compound; case; theory; remark; minimum segregation energy over all sites, relative to a substitutional site in bulk MoSi2 (negative if bound) [eV]
As substituting for Si at the coincidence interface of tetragonal MoSi2(110) with Ti-terminated TiN(111); solute coverage 1 atom per 0.71 nm², 4:9 coincidence cell, 0.1° rotation, TiN strained 0.9% and 0.6%; r²SCAN; "not checked against measurements; an idealized interface, with no sites tried inside the TiN"; -0.46